Calculated properties

Crystal & Theory & Remark & Thermochemical threshold energy at 0 K [eV] \\
\hline
loss of I⁻ from SiFClI on gas-phase electron attachment to leave neutral SiFCl & CCSD(T)//ωB97X-D3(BJ) & not checked against measurements & -1.74 \\
polar dissociation of gaseous SiH$_{2}$(NiPr$_{2}$) under electron impact (negative ion: SiH$_{2}$⁻, positive ion: rearranged NiPr$_{2}$⁺) & r2SCAN-D4//ωB97X-D3(BJ) & not checked against measurements & 6.90 \\